parallel bilayer of MoSi2N4 in AbBcBbA AbBcBbA stacking, site order: bottom to top, uppercase = anion by LDA (remark: not checked against measurements) -> energy relative to AbBcBbA BcCaCcB stacking 41.17 meV per unit cell, perpendicular distance between facing atomic planes of neighbouring layers 3.619 Å